Computed values

compound & symmetry & functional & volume per atom [Å³/atom] \\
\hline
InGa$_{4}$As$_{4}$Bi & #44 & PET-MAD-S 1.6 (machine-learned potential) & 25.6 \\